NiAuIn in Imma by rVV10 (remark: doubtful: it includes the strain energy of another functional's geometry) => ΔE<sub>f</sub> -0.08 eV atom⁻¹
Zr<sub>4</sub>AsC<sub>2</sub>S in P-6m2 by r²SCAN => average volume per atom 16.0 Å3/atom
BAl<sub>3</sub>Sb<sub>4</sub> in R3m by r²SCAN => volumetric mass density 4.496 g/cm3, avg. NN distance r<sub>NN</sub> 2.527 Å, lattice constant a 4.212 Å, lattice constant c 41.74 Å, B-site bond length averaged over the 4 nearest neighbours 2.469 Å
Mg<sub>7</sub>ZnGe<sub>4</sub> in P-43m by SevenNet-0 (machine-learned potential) => lowest zone-centre optic mode frequency (negative when imaginary) 76.99 1/cm
GaB2P2Sb in P3m1 by r²SCAN => ΔE<sub>f</sub> -0.02 eV atom⁻¹
ScBr<sub>2</sub>I in Cmcm by GGA-PBEsol (remark: doubtful) => directional harmonic mean hole mass ⟨1/m<sub>h</sub>*⟩⁻¹ 0.519 mₑ
InGa<sub>5</sub>B<sub>2</sub>Sb<sub>8</sub> in R3m, -3% uniaxial strain along [11-20] by HISS => strain energy 7.458 meV atom⁻¹, uniaxial stress σ (positive in tension) -3.311 GPa
Mg<sub>3</sub>Sc<sub>4</sub>Rh in P4/mmm by BEEF-vdW (remark: doubtful) => largest local magnetic moment (spin contribution) 0.000 Bohr magnetons
Ru<sub>2</sub>Rh<sub>2</sub>Co in Immm by r²SCAN => N(E) within ~0.2 eV of E<sub>F</sub> 1.031 states/eV per atom, spin polarization around the Fermi energy -7.13 %, largest local magnetic moment (spin contribution) 1.724 Bohr magnetons
BaAgO4 in P-1 by LC-ωPBE => calculated band-gap energy 7.78 eV
Li<sub>2</sub>AuBr in Fm-3m by r²SCAN => lowest zone-centre optic mode frequency (negative when imaginary) 18.23 1/cm
Rb5TlC2O6F2 in Pm by DFT-LDA (remark: doubtful: it includes the strain energy of another functional's geometry) => ΔE<sub>f</sub> -2.08 eV atom⁻¹
HfAuAl in F-43m, +1% biaxial strain in the (001) plane by DD-r2SCANH => calculated band-gap energy 0.92 eV
BaIrRhO6 in P312, +0.5% uniaxial strain along [0001] by GGA-PBEsol => calculated band-gap energy 0.00 eV
BaSrPb in F-43m by DFT-LDA => Hill-averaged shear modulus G<sub>H</sub> 11.18 GPa, Hill Young's modulus E<sub>H</sub> 29.24 GPa, second-order elastic constant C<sub>11</sub> 46.06 GPa, second-order elastic constant C<sub>12</sub> 14.90 GPa, second-order elastic constant C<sub>44</sub> 8.94 GPa, Poisson's ratio ν<sub>H</sub> in the Hill approximation 0.307
MgCdO<sub>2</sub> in R3m, at 4 GPa by DFT-LDA (remark: doubtful) => mean high-frequency relative permittivity 4.647, polarization-averaged long-wavelength refractive index 2.156
BeLi<sub>2</sub>Cl<sub>4</sub> in I-42m by r2SCAN+SOC => average volume per atom 21.7 Å3/atom
In<sub>3</sub>RhGa<sub>2</sub> in Immm by HSE => lowest zone-centre optic mode frequency (negative when imaginary) 30.37 1/cm
Bi<sub>2</sub>AsS in R-3m by WC => N(E) within ~0.2 eV of E<sub>F</sub> 0.456 states/eV per atom, Fermi-surface average of v<sub>F</sub> 8.939 10⁵ m/s
ordered HgS0.25Se0.25Te0.5 in No. 160 by Stillinger-Weber (force field) => Hill-averaged shear modulus G<sub>H</sub> 16.23 GPa, Hill Young's modulus E<sub>H</sub> 43.82 GPa, second-order elastic constant C<sub>11</sub> 70.95 GPa, second-order elastic constant C<sub>12</sub> 37.92 GPa, second-order elastic constant C<sub>13</sub> 35.85 GPa, second-order elastic constant C<sub>33</sub> 77.34 GPa
BeZn<sub>3</sub>Se<sub>4</sub> in I-42m by HSE => ΔE<sub>f</sub> -0.88 eV atom⁻¹
Sr<sub>2</sub>AgHg in Amm2 by r²SCAN => ΔE<sub>f</sub> -0.42 eV atom⁻¹
TaInSe<sub>2</sub> in P-6m2 by r²SCAN => ΔE<sub>f</sub> -0.74 eV atom⁻¹
PdPtGe in P4/nmm by DFT-LDA => N(E) within ~0.2 eV of E<sub>F</sub> 0.150 states/eV per atom